Simulation summary

Formula & System & Method & Remark & Result \\
\hline
Ru(0001) (clean surface) & reaction HfCl4 → HfCl3* + Cl* at a full inhibitor layer of C6H6 (bound by C6H6 → C6H6*; 2.5 per nm²), less one molecule per cell,, 1.57 nm² cell & optB88-vdW//r2SCAN+rVV10 & not checked against measurements; the inhibitors move aside, over an unknown barrier & ΔE$_{r}$ for forming the adsorbed products from the non-interacting reactants -1.97 eV \\
MoHOCl$_{2}$* → MoOCl$_{2}$* + H* on Mo(110) & - & RPBE//rev-vdW-DF2 & this method puts whole depositions too far uphill; a pose with a barely broken bond is lower & ΔE$_{rxn}$ (species adsorbed separately) -0.31 eV \\